compound; case; theory; remark; Hf 4f7/2 BE (vs. E_vac of the adsorbate-free surface, one-point calibration to experiment) [eV]
clean (-111)-oriented monoclinic HfO2 surface; "surface Hf atom (bonded to 6 O, and to N of the adsorbate; 1.3 Å below the adsorbate-free surface's top heavy atom) beside reacted trisilylamine (split into SiH3 (on O) and H6NSi2 (on Hf)), coverage 0.76 per nm²"; HSE06 ΔSCF on r²SCAN+rVV10 geometries; "its lab check passed, but had no case like this; its calibration, in a metal, may not carry over; other products may be lower; less sure for a transition metal in a compound"; 21.29